Simulation summary

At the r2SCAN molecular dynamics level, the recoil ejection of N from the surface of bare TiN(100) modified by 3:1 Cl-for-N replacement (2.8/nm²) (N atom 2.65 Å below the topmost atom, with 4 N-Ti bonds to the surface, 11.79 eV recoil along the outward surface normal, 0.71 nm² cell, 0 K, single trajectory) shows a magnetic moment within the N's atomic spheres (at 4.3 fs) of 0.00 μB, a magnetic moment within the N's atomic spheres (at 9.02 fs) of 0.00 μB, a magnetic moment within the N's atomic spheres (at 13.7 fs) of 0.58 μB, a magnetic moment within the N's atomic spheres (at 20.72 fs) of 0.74 μB, a magnetic moment within the N's atomic spheres (at 29.36 fs) of 0.00 μB and a magnetic moment within the N's atomic spheres (at 44.13 fs) of 0.47 μB.